With r2SCAN, we obtain for ScRu2Al [Imm2] a states at the Fermi level of 0.52 per eV per atom.

Calculations on AlGa2Sc5 [I4/mcm, tetragonal] with r2SCAN yield a states at the Fermi level of 0.74 per eV per atom.

Calculations on Ba2Pd6AuGe [C2/m] with r2SCAN yield a states at the Fermi level of 0.33 per eV per atom.

With r2SCAN, we obtain for Cu2NiGeSe4 [C2] a states at the Fermi level of 0.098 per eV per atom.

With r2SCAN, we obtain for ZrScS2 [R3m, rhombohedral] a states at the Fermi level of 0.69 per eV per atom.

Calculations on NbNi5Zn2 [I4/mmm] with r2SCAN yield a states at the Fermi level of 0.34 per eV per atom.

With r2SCAN, we obtain for PdPt2Sn4 [R-3m] a states at the Fermi level of 0.30 per eV per atom.

With r2SCAN, we obtain for Y2Ge3 [P4/mbm] a states at the Fermi level of 0.33 per eV per atom.

With r2SCAN, we obtain for AgFe2Ti3 [P4/mmm, tetragonal] a states at the Fermi level of 0.59 per eV per atom.

With r2SCAN, we obtain for OsNi3Ce2Si4 [P-4m2, tetragonal] a states at the Fermi level of 0.49 per eV per atom.

With r2SCAN, we obtain for In6Pd5 [Immm, orthorhombic] a states at the Fermi level of 0.29 per eV per atom.

Calculations on Gd7O12 [R-3, rhombohedral] with r2SCAN yield a states at the Fermi level of 0.50 per eV per atom.

Calculations on Zn5Au4Ti [P4/mmm, tetragonal] with r2SCAN yield a states at the Fermi level of 0.28 per eV per atom.

With r2SCAN+rVV10, we obtain for Ti4BaSe8 [R-3m, rhombohedral] a states at the Fermi level of 0.55 per eV per atom.

With r2SCAN, we obtain for Zn9Ag2Ca3 [Immm, orthorhombic] a states at the Fermi level of 0.36 per eV per atom.

With r2SCAN, we obtain for Ca6Ga5Al [Cmmm] a states at the Fermi level of 0.43 per eV per atom.